{"compound": "diamond cubic silicon", "system": "Cr-C pair (Cr_i–C_Si), q = 0, S = 2, approx. Cs point group", "method": "HSE06 hybrid DFT", "spin population summed over all C atoms [electrons]": -0.06, "spin population summed over all Cr atoms [electrons]": 3.70, "spin population summed over all Si atoms [electrons]": 0.37}
{"compound": "the reaction Ru(C2H5)Cp(CO)2* + O* → Ru(C2H5)Cp(CO)* + CO2* on Ru(10-15)", "method": "r2SCAN+rVV10//rev-vdW-DF2", "remark": "the same calculation in rev-vdW-DF2 missed its lab check; a lower path, on which other bonds change too, may exist; a much lower path may exist", "transition-state energy relative to the separately adsorbed reactants [eV]": 2.24}